Crystal; Symmetry; Method; Remark; Result
Sr2ZrSiO6; Fm-3m, No. 225; r2SCAN; -; "ρ 5.54 g/cm^3; decomposition energy (negative if stable) 77 meV/atom; cohesive energy E_c 6.46 eV atom⁻¹"
Cs2TlBiBr6; Fm-3m, No. 225; r2SCAN+rVV10; -; "ρ 4.67 g/cm^3; decomposition energy (negative if stable) 41 meV/atom; cohesive energy E_c 2.89 eV atom⁻¹"
BaAg2SnS4; I-42m; r2SCAN; -; formation energy per atom -0.9 eV atom⁻¹
LiNiVF7; C2, No. 5; PBE+U; -; ρ 3.52 g/cm^3
Ba3Er4O9; R3, No. 146; HSE06; 4f levels left out; calculated band gap 5.2 eV
Hf5GeC4; P6_3/mmc, No. 194; PBE; -; formation energy per atom -0.9 eV atom⁻¹
LiMn2O4; R3m, No. 160; PBE; -; net spin moment 0.3 Bohr magnetons per atom
Sc3CoAl3Si2; P-62m, No. 189; r2SCAN; -; net spin moment 0.0 Bohr magnetons per atom